Q: What does r²SCAN give for CaCu2Ga2 (space group I4/mmm)?
A: The ΔE_f is -0.3 eV per atom.

Task: estimate the r²SCAN result for SnSbTe (space group P-3m1).
Answer: ΔE_f -0.2 eV per atom

Task: estimate the r2SCAN+rVV10 result for RbAgCrO4 (space group Cmcm).
Answer: ΔE_f -1.7 eV per atom

Q: What does r2SCAN+rVV10 give for Mg3InS4 (space group P4/mmm)?
A: The ΔE_f is -1.4 eV per atom.